Compound & Functional & Remark & Permeation barrier across the sheet, referenced to the lowest-energy site [eV] \\
\hline
Sn/1T-TiS$_2$ monolayer with one upper-face S monovacancy (one Sn atom, no substrate) & rev-vdW-DF2 on r2SCAN+rVV10 geometries & not checked against measurements & 3.17 \\
single Nb atom on free-standing monolayer 1H-MoTe$_2$ with a single Mo vacancy & HSE06+rVV10 on r2SCAN+rVV10 geometries & not checked against measurements; leaving the opening costs more & 7.25 \\
lone zirconium adatom on suspended monolayer 1H-MoTe$_2$ with one oxygen dopant replacing an Te atom of the upper face & r2SCAN+rVV10 & not checked against measurements; assumes that the spin changes freely; at its deepest site the atom has taken the place of one Mo, which it pushed off & 4.27 \\
single Mo adatom on a free-standing pristine 1T-SnS$_2$ monolayer & r2SCAN+rVV10 & not checked against measurements; assumes that the spin changes freely; a lower state that displaces an atom of the sheet isn't counted & 2.09 \\
single Ti atom on unsupported pristine trigonal-prismatic (1H) monolayer MoS$_2$ at 4% equibiaxial tensile strain & RPBE on r2SCAN+rVV10 geometries & not checked against measurements; may not be converged; assumes that the spin changes freely & 1.02 \\
single Sr adatom on a free-standing pristine 1T-SnS$_2$ monolayer & rev-vdW-DF2 on r2SCAN+rVV10 geometries & not checked against measurements; at its deepest site an atom of Sn is displaced; a lower state that displaces an atom of the sheet isn't counted & 1.98 \\